Calculated properties

InPd3 (space group Pm-3m), under uniaxial strain of +2% in the [001] direction, other dimensions fixed
functional: r2SCAN
remark: without LO-TO splitting
top zone-centre optical mode: 187 cm-1

Hf2Ti3ZrN6 (space group P-3m1)
functional: PET-MAD-S 1.6 (machine-learned potential)
remark: without LO-TO splitting
top zone-centre optical mode: 557 cm-1

Al5InP4Sb2 (space group P3m1)
functional: PBEsol
remark: without LO-TO splitting
top zone-centre optical mode: 439 cm-1

Al2Mg2S3Te2 (space group P-3m1), biaxially strained by -2.4% in the (0001) plane
functional: rVV10
remark: without LO-TO splitting
top zone-centre optical mode: 548 cm-1

TaW2Mo5 (space group I4/mmm)
functional: PET-OMat-S (machine-learned potential)
remark: without LO-TO splitting
top zone-centre optical mode: 257 cm-1

In3GaSe4 (space group R3m), +1.6% uniaxial strain along [11-20]
functional: r2SCAN+D3(BJ)
remark: without LO-TO splitting
top zone-centre optical mode: 260 cm-1

ordered In0.75Al0.25Sb0.5As0.5 (space group R3m), (0001) biaxial strain, ε∥ = +2.4%, ε⊥ = 0
functional: PBEsol
remark: without LO-TO splitting
top zone-centre optical mode: 325 cm-1

Cd3Zn2Se3STe (space group Cm)
functional: HSE12s
remark: without LO-TO splitting
top zone-centre optical mode: 298 cm-1

MgCdZnSe3 (space group P1)
functional: r2SCAN
remark: without LO-TO splitting
top zone-centre optical mode: 292 cm-1

Al2IrRh (space group Fm-3m)
functional: LDA
remark: without LO-TO splitting
top zone-centre optical mode: 348 cm-1

B19 PdTi (space group Pmma), biaxially strained by -1.2% in the (100) plane
functional: HSE06
remark: without LO-TO splitting
top zone-centre optical mode: 251 cm-1

RhPtW (space group P4/nmm)
functional: r2SCAN
remark: without LO-TO splitting
top zone-centre optical mode: 235 cm-1

ordered Cs0.5K0.5SbS0.5Se1.5 (space group P1), (001) biaxial strain, ε∥ = -2.25%, ε⊥ = 0
functional: PBEsol
remark: without LO-TO splitting
top zone-centre optical mode: 317 cm-1

AuCd3Ba2Ge4 (space group C222)
functional: PBEsol
remark: without LO-TO splitting
top zone-centre optical mode: 213 cm-1

ZrSrO2Se (space group P4mm)
functional: PBEsol
remark: without LO-TO splitting
top zone-centre optical mode: 483 cm-1

ZnAlCu2Mg8 (space group P422), under uniaxial strain of +1% in the [001] direction, other dimensions fixed
functional: r2SCAN
remark: without LO-TO splitting
top zone-centre optical mode: 308 cm-1